Calculated properties

tetragonal LaC2 in I4/mmm, B substituting for C, 1 in 16 by GGA-PBEsol → energy of substitution 0.82 eV